4H-silicon carbide, iridium substitutional on silicon, polytype 4H, site Si_h, q = +1, N_def = 1E20 cm^-3, carrier scattering excluded by r2SCAN + T-matrix and Boltzmann transport (remark: this method missed its lab check on dopants that give free carriers; the defect's scattering is probably a little low) -> mean phonon-defect scattering rate τ⁻¹ at a frequency of 2 THz 5.6 ns⁻¹, mean phonon-defect scattering rate τ⁻¹ at a frequency of 3 THz 230 ns⁻¹, mean phonon-defect scattering rate τ⁻¹ at a frequency of 4 THz 390 ns⁻¹, mean phonon-defect scattering rate τ⁻¹ at a frequency of 6 THz 64 ns⁻¹, mean phonon-defect scattering rate τ⁻¹ at a frequency of 8 THz 59 ns⁻¹, mean phonon-defect scattering rate τ⁻¹ at a frequency of 12 THz 83 ns⁻¹